DFT results

Ruddlesden-Popper Sr3Zr2O7, (001) film at 0% biaxial strain, space group Cmc21 by PBEsol (remark: not checked against measurements) => strain energy referenced to the fully relaxed, stress-free cell 0.1 meV per formula unit, mean of the two in-plane principal stresses (tension taken as positive) 0.0 GPa
Ruddlesden–Popper (RP) compound Sr5Ti4O13, (001) film at -0.5% biaxial strain, space group Ccce by LDA (remark: not checked against measurements) => strain energy referenced to the fully relaxed, stress-free cell 13.2 meV per formula unit, mean of the two in-plane principal stresses (tension taken as positive) -1.7 GPa
SrTiO3 (perovskite, 4 f.u. cell, 1 Ba in place of Sr), (111) film clamped to the lattice of SrRuO3, space group Pm by LDA (remark: not checked against measurements; for one orientation of the dopants; its symmetry isn't settled) => strain energy referenced to the fully relaxed, stress-free cell 1.9 meV per formula unit, mean of the two in-plane principal stresses (tension taken as positive) -1.4 GPa, epitaxial strain (biaxial, positive if tensile) -0.39 %
Ruddlesden–Popper (RP) compound Sr3Ti2O7, (001) film at -3% biaxial strain, space group Ccce by LDA (remark: not checked against measurements) => strain energy referenced to the fully relaxed, stress-free cell 260.4 meV per formula unit, mean of the two in-plane principal stresses (tension taken as positive) -8.8 GPa
TiO2 in the anatase structure, (100) film at +1% biaxial strain, space group Imma by PBEsol (remark: not checked against measurements) => strain energy referenced to the fully relaxed, stress-free cell 6.0 meV per formula unit, mean of the two in-plane principal stresses (tension taken as positive) 2.7 GPa
TiO2:Ga (rutile, 2 Ga_Ti + 1 V_O in 8 f.u.), lowest arrangement found, (110) film at +2% biaxial strain, space group P1 by LDA (remark: not checked against measurements; for one orientation of the dopants) => strain energy referenced to the fully relaxed, stress-free cell 32.8 meV per formula unit, mean of the two in-plane principal stresses (tension taken as positive) 7.8 GPa
rutile TiO2 with 2 Y for Ti and 1 O vacancy in 8 formula units, lowest arrangement found, (101) film clamped to the lattice of MoO2, space group P1 by LDA (remark: not checked against measurements) => strain energy referenced to the fully relaxed, stress-free cell 6.6 meV per formula unit, mean of the two in-plane principal stresses (tension taken as positive) 0.7 GPa, in-plane epitaxial strain applied through basal lattice constant a (positive for tension) 2.52 %, in-plane film strain due to the mismatch in c (positive if tensile) -11.03 %
perovskite SrTiO3 with 3 Ba for Sr in 4 formula units, lowest arrangement found, (001) film at +3% biaxial strain, space group Pmm2 by LDA (remark: not checked against measurements; for one orientation of the dopants) => strain energy referenced to the fully relaxed, stress-free cell 63.4 meV per formula unit, mean of the two in-plane principal stresses (tension taken as positive) 5.2 GPa